DFT results

r²SCAN run on W2Zn3Ca3O12 (Ia-3d, cubic) finished: volume = 12.3 Å³/atom
r²SCAN run on antiperovskite InNi3N finished: phonon-limited resistivity at 300 K along the best direction in r2SCAN = 25.37 μΩ cm
r²SCAN run on Ge2AsP3 (Pnma) finished: net magnetic moment = 0.00 μB/atom
r²SCAN run on PtCaSi (P213, cubic) finished: share of sunlight that a flat surface absorbs = 47 %, plasmonic quality −ε1/ε2 at 633 nm = 0.00, reflectance at 633 nm = 56 %, transmittance of daylight through a film 10 nm thick = 25 %
an independent-particle absorption spectrum (r2SCAN, shifted to HSE06's gap) run on karrooite (magnesium dititanate) finished: birefringence at 589 nm = 0.100, refractive index at 589 nm = 2.15, computed height of the onset of absorption above the band gap = 0.14 eV; vs experimental value: refractive index 2.11 (at 589 nm, least principal value)
r2SCAN+rVV10 run on RbCrCl3 (C2/m) finished: density = 3.16 g/cm³, cohesive energy = 3.54 eV/atom
GW (G0W0 from r2SCAN) run on NbKS2 (P63/mmc, hexagonal), start: r²SCAN finished: computed band gap = 1.38 eV
GGA-PBEsol run on Os4CaSb12 skutterudite finished: mean linear thermal expansion at 300 K in the full quasi-harmonic approximation by PBEsol = 11.2 10⁻⁶/K, share of the other modes' expansion at 300 K that stiffening modes cancel, by PBEsol = 1 %
r²SCAN run on ZrTiAl4 (R-3m) finished: density = 4.08 g/cm³, cohesive energy = 4.61 eV/atom, states at Fermi level = 0.212 per eV per atom
optB86b-vdW run on ordered Ta0.5Nb0.5SeCl (P3m1, trigonal) finished: formation energy = -1.16 eV/atom
GGA-PBEsol run on BiRhDy (P-62m, hexagonal) finished: formation energy = -0.78 eV/atom
r2SCAN+rVV10 run on PbBiInS3 (P3m1) finished: computed band gap = 0.08 eV
r2SCAN, from the optical spectrum run on Ga26Na8N25 (P3m1, trigonal), wavelength: 1064, thickness: 10 finished: plasma energy of the free electrons = 2.43 eV
LDA run on DyPd2Bi (Fm-3m), compare: mixture (remark: 4f levels left out) finished: volume in LDA = 19.22 Å³ per atom, formation energy in LDA = -0.767 eV per atom
r²SCAN run on PdNiLiGe (Pnma, orthorhombic) finished: volume = 12.4 Å³/atom
r2SCAN+rVV10 run on K2SeBr2Cl4 (I4/m, tetragonal) finished: density = 3.07 g/cm³, energy above competing phases = 2 meV/atom, cohesive energy = 2.67 eV/atom